Calculations on TlCs$_{3}$F$_{4}$ in R3m with HSE yield a formation energy per atom of -2.49 eV/atom.

Calculations on C2H4N2Te2 in P21/c with MS1 (remark: doubtful: it includes the strain energy of another functional's geometry) yield a formation energy per atom of 0.27 eV/atom.

With r²SCAN, we obtain for In$_{2}$Cu$_{2}$Rh$_{4}$BC in I4/mmm a formation energy per atom of -0.18 eV/atom.

Calculations on NbS$_{2}$ in P$\bar{6}$m2 with MACE-MPA-0 (machine-learned potential) (remark: doubtful: it includes the strain energy of another functional's geometry) yield a formation energy per atom of -1.02 eV/atom. In experiments on NbS2 (phase not stated), the formation enthalpy is -356 kJ/mol (298.15 K).

Calculations on ScSb$_{3}$Se$_{6}$ in R$\bar{3}$m (R3m-type order, 0% pairs of dissimilar atoms) with rev-vdW-DF2 yield a formation energy per atom of -0.62 eV/atom.

Calculations on Ga$_{2}$TlAg$_{3}$Se$_{6}$ in I$\bar{4}$ with GGA-PBEsol yield a formation energy per atom of -0.32 eV/atom.

Calculations on SnSTe in P-6m2 with r2SCAN+rVV10 yield a formation energy per atom of -0.06 eV/atom.

With r²SCAN, we obtain for ordered In$_{0.25}$Al$_{0.75}$As$_{0.25}$Sb$_{0.75}$ in Pmm2 a formation energy per atom of -0.30 eV/atom.

With r²SCAN, we obtain for Zr5Ge in P-62m a formation energy per atom of -0.19 eV/atom.

Calculations on TiCuNiGa in F-43m with LAK yield a formation energy per atom of -0.38 eV/atom.

Calculations on Al$_{4}$BAs$_{3}$Sb$_{2}$ in Cm with MACE-MPA-0 (machine-learned potential) yield a formation energy per atom of -0.18 eV/atom.

Calculations on NiAgI$_{4}$ in C2 with r²SCAN (remark: doubtful: it includes the strain energy of another functional's geometry) yield a formation energy per atom of -0.32 eV/atom.

With LDA, we obtain for CoNiK$_{2}$H$_{6}$ in P$\bar{3}$m1 (remark: doubtful: it includes the strain energy of another functional's geometry) a formation energy per atom of -0.32 eV/atom.

With PET-OMat-S (machine-learned potential), we obtain for EuS2 in P21/c a formation energy per atom of -1.44 eV/atom.

Calculations on Co$_{2}$LaB$_{2}$ in I4/mmm with LDA yield a formation energy per atom of -0.55 eV/atom.

With GGA-PBEsol, we obtain for Sc$_{2}$LuMg$_{3}$N$_{3}$O$_{3}$ in C2/m a formation energy per atom of -2.30 eV/atom.